DFT results

At the LDA on r²SCAN+rVV10 geometries level, a free-standing (210) slab of antipolar orthorhombic (Pbca) Hf0.5Zr0.5O2 with 3 cation layers (indices in the a, b, c = 10.0, 5.2, 5.1 Å setting, Hf/Zr alternating plane by plane, adsorbate-free) (remark: not checked against measurements; it may have no barrier to the lower form; only metastable) shows a surface energy σ (mean of both faces) of 2.01 J m⁻², an energy above the bulk monoclinic (P21/c) polymorph of 1565.6 meV per cation and an absolute vacuum-level difference between the two surfaces of 0.00 eV.